DFT results

## Na2Li4MnCl8 (I4/mmm)
r²SCAN+rVV10 results
formation energy: -2.02 eV/atom

## HfZr (C2/m)
PET-OMAD-S (machine-learned potential) results
formation energy: 0.00 eV/atom

## sulvanite (Cu₃VS₄)
PET-OMat-S (machine-learned potential) results
formation energy: -0.62 eV/atom

## GeHf₂O₆ (C222)
SevenNet-l3i5 (machine-learned potential) results
formation energy: -2.74 eV/atom